HISS+SOC predicts that a (100)-oriented CaLa2Pt2 surface [P4/mbm, #127] (11.9-Å-thick slab) (remark: doubtful: it includes the strain energy of another functional's geometry) has a surface energy per unit area of 0.93 J/m^2.